DFT results

amorphous Al2O3 with 7.2 OH groups/nm², I atom (bonded to Si; accepting an H bond from O) of intact adsorbed SiH2I2, coverage 0.90 × 10¹⁴ cm⁻²
functional: HSE06 ΔSCF on r2SCAN+rVV10 geometries
remark: not checked against measurements; one small patch, and a learned potential made the glass; the surface is metastable, as it has a lower form; partly dissociated, with a bond stretched by over 18%; a bond of the surface opens
I 3d5/2 CLS vs. Si-bonded I in gas-phase SiH2I2: -1.18 eV